Task: estimate the ωB97M-V//ωB97X-D3(BJ) result for dissociative ionization of gaseous AlHI2 into AlHI + I⁺ + 2 e⁻ by electron impact (remark: not checked against measurements).
Answer: thermodynamic threshold (T = 0 K) 13.78 eV

Q: What does ωB97M-V//ωB97X-D3(BJ) give for electron-impact cracking of C2F5CH2OH gas to C2F5⁺ + CH2OH + 2e⁻ (parent molecule: 2,2,3,3,3-pentafluoro-1-propanol)?
A: The thermodynamic threshold (T = 0 K) is 13.09 eV.

Task: estimate the r2SCAN-D4//ωB97X-D3(BJ) result for the gas-phase ion-pair formation e⁻ + YMe2(OH) → YMe2⁺ + OH⁻ + e⁻ (remark: not checked against measurements).
Answer: thermodynamic threshold (T = 0 K) 9.33 eV

Task: estimate the PBE0-D3(BJ)//ωB97X-D3(BJ) result for the gas-phase dissociative electron attachment e⁻ + Zn(OH)(iPr-amd) → Zn(iPr-amd)⁻ + OH (iPr-amd: N,N'-diisopropylacetamidinato) (remark: not checked against measurements).
Answer: thermodynamic threshold (T = 0 K) 3.20 eV

Task: estimate the CCSD(T)//ωB97X-D3(BJ) result for the gas-phase dissociative ionization e⁻ + nPrOH → CH3CH2CHOH + H⁺ + 2 e⁻ (parent molecule: 1-propanol).
Answer: thermodynamic threshold (T = 0 K) 17.64 eV

Q: What does B2GP-PLYP-D3(BJ)//ωB97X-D3(BJ) give for electron ionization of gaseous SeF with loss of a neutral fluorine atom to leave Se⁺ + 2e⁻ (remark: not checked against measurements)?
A: The thermodynamic threshold (T = 0 K) is 12.97 eV.

Q: What does B2GP-PLYP-D3(BJ)//ωB97X-D3(BJ) give for the gas-phase dissociative electron attachment e⁻ + SiF3(StBu) → SiF3 + StBu⁻ (remark: not checked against measurements)?
A: The thermodynamic threshold (T = 0 K) is 2.04 eV.

Q: What does CCSD(T)//ωB97X-D3(BJ) give for the gas-phase dissociative ionization e⁻ + SbMe3 → SbMe2⁺ + CH3 + 2 e⁻ (remark: not checked against measurements)?
A: The thermodynamic threshold (T = 0 K) is 9.99 eV.

Q: What does ωB97M-V//ωB97X-D3(BJ) give for the gas-phase dissociative electron attachment e⁻ + ZnMe(NMe2) → ZnMe⁻ + NMe2 (remark: not checked against measurements)?
A: The thermodynamic threshold (T = 0 K) is 2.14 eV.

Task: estimate the r2SCAN-D4//ωB97X-D3(BJ) result for the FeH(CO)2 + H⁻ channel of DEA to gaseous FeH2(CO)2 (remark: not checked against measurements; a ground state's spin is unsure).
Answer: thermodynamic threshold (T = 0 K) 2.01 eV

Task: estimate the PBE0-D3(BJ)//ωB97X-D3(BJ) result for the gas-phase ion-pair formation e⁻ + PMe2(OtBu) → PMe(OtBu)⁺ + CH3⁻ + e⁻ (remark: not checked against measurements).
Answer: thermodynamic threshold (T = 0 K) 9.86 eV

Q: What does B2GP-PLYP-D3(BJ)//ωB97X-D3(BJ) give for gas-phase dissociative attachment (e + In(NH2) → NH2 + In⁻) (remark: not checked against measurements; an atom's spin-orbit lowering may be too small)?
A: The thermodynamic threshold (T = 0 K) is 2.83 eV.